Crystal, System, Method, Remark, Result
(110) face of silicon with one hydrogen atom chemisorbed on each outermost atom, "band of the Si-H stretch of SiH bonded to three Si (12 modes per cell), 1.3 nm² cell", PBEsol, -, mean bond distance of the stretching bonds 1.508 Å
NH2-terminated α-cristobalite SiO2(101) (4.9 NH2/nm²), "band of the antisymmetric Si-C stretch of CH3 bonded to Si (mixed with the rock of CH3 bonded to Si; motion of the slab's own bonds; the lower in wavenumber of 2 such; one mode per cell) at the reacting site after the step N-H* + SiMe3(NMe2) → N-SiMe3* + HNMe2, 1.6 nm² cell", r2SCAN+rVV10, one of several forms of this termination; the product may have lower forms, mean bond distance of the stretching bonds 1.870 Å; axial component of the bond's Cartesian interatomic force constant 14.6 eV/Å²
(0001) surface of β-Si3N4 bearing 6.0 NH2 and 6.0 NH per square nanometer, "band of the symmetric N-H stretch of NH2 bonded to Mo (one mode per cell) at the reacting site after the step N-MoF5* + NH3 → N-MoF4(NH2)* + HF (earlier: MoF6 binds at N-H and loses F as HF; one surface proton had also moved), 1.5 nm² cell", rev-vdW-DF2, the product may have lower forms, mean bond distance of the stretching bonds 1.021 Å
hydroxyl-terminated α-Al2O3(0001) (15.3 μ-OH/nm²), "band of the O-Si stretch of SiH2 bonded to Cl and O (one mode per cell) at the reacting site after the step O-H* + SiH2Cl2 → O-SiH2Cl* + HCl, 1.4 nm² cell", r2SCAN+rVV10, the product may have lower forms, mean bond distance of the stretching bonds 1.612 Å; axial component of the bond's Cartesian interatomic force constant 29.3 eV/Å²; band composition (share of the assigned motion) 76 %
clean Si0.5Ge0.5(001)-2×1, "band of the antisymmetric Ge-H stretch of GeH3 bonded to Si (one mode per cell) at the reacting site after the step GeH4(g) → GeH3* + H* (at the two atoms of one dimer (bare Si and bare Si)), 2.5 nm² cell", rev-vdW-DF2, the product may have lower forms, mean bond distance of the stretching bonds 1.542 Å
"AlN(10-10), with one NH2 on each top Al and one H on each top N", "band of the symmetric N-H stretch of weakly hydrogen-bonded NH2 bonded to Al (6 modes per cell) at the reacting site before the step N-H* + MoO2Cl2 → N-MoO2Cl* + HCl, 0.9 nm² cell", r2SCAN+rVV10, -, mean bond distance of the stretching bonds 1.015 Å; axial component of the bond's Cartesian interatomic force constant 40.4 eV/Å²; hydrogen-bonded H···N separation 2.23 Å
otherwise H-covered Ge(110), "band of the Ge-H stretch of GeH bonded to three Ge (one mode per cell) at the reacting site before the step PH3(g) → PH2* + H* (at two bonded surface atoms (bare Ge and bare Ge)), 1.4 nm² cell", rev-vdW-DF2, -, mean bond distance of the stretching bonds 1.566 Å